Computed values

Task: estimate the HSE result for Ca$_{2}$HfSnN$_{4}$ (P2/m).
Answer: calculated smallest valence-to-conduction band separation at the same k-point 2.41 eV, calculated E$_{gap}$ with SO coupling 2.22 eV and calculated smallest direct gap including spin–orbit coupling (SOC) 2.37 eV

Q: What does HSE give for BaMg$_{2}$V$_{2}$O$_{8}$ (R$\bar{3}$)?
A: The calculated smallest valence-to-conduction band separation at the same k-point is 5.41 eV and the calculated E$_{gap}$ with SO coupling is 5.32 eV.

Task: estimate the HSE result for TiFeIrGa (F$\bar{4}$3m).
Answer: calculated smallest valence-to-conduction band separation at the same k-point 0.93 eV

Q: What does HSE give for C8H15N3O3S (P-1)?
A: The calculated smallest valence-to-conduction band separation at the same k-point is 4.24 eV and the calculated E$_{gap}$ with SO coupling is 4.22 eV.

Task: estimate the HSE result for Na3Np2TcN6 (C2/m).
Answer: calculated smallest valence-to-conduction band separation at the same k-point 0.98 eV

Task: estimate the r²SCAN result for FeP4 (P21/c).
Answer: calculated smallest valence-to-conduction band separation at the same k-point 0.80 eV
As measured, FeP4 (monoclinic, P21/c) has a band gap of 0.32 eV (300 K, thermal gap, twice the resistivity activation energy, resistivity vs temperature).

Q: What does r2SCAN+rVV10 give for Tl$_{2}$B$_{2}$S$_{5}$ (Cmcm)?
A: The calculated smallest valence-to-conduction band separation at the same k-point is 2.38 eV and the calculated E$_{gap}$ with SO coupling is 2.15 eV.

Q: What does r2SCAN+rVV10 give for BiGaV$_{2}$S$_{6}$ (P2$_{1}$/m)?
A: The calculated smallest valence-to-conduction band separation at the same k-point is 0.46 eV and the calculated E$_{gap}$ with SO coupling is 0.26 eV.